{"compound": "MgSiO3", "space_group": "Pbcn", "system": "N on O's site", "method": "r2SCAN, against HSE06's band edges", "depth of the donor charge transition level from the CBM [eV]": 5.76, "acceptor level above the VBM [eV]": 2.73, "depth of the deepest nitrogen defect level [eV]": 2.73}
{"compound": "Al₂As₄Ca₃", "space_group": "Pnnm, no. 58", "system": "H in an interstitial position (Hᵢ)", "method": "r2SCAN+rVV10, against HSE06's band edges", "depth of the donor charge transition level from the CBM [eV]": 0.81, "acceptor level above the VBM [eV]": 0.60, "depth of the defect's deepest level from the nearer band edge [eV]": 0.60, "H⁺ interstitial formation energy at the valence band edge [eV]": 0.92}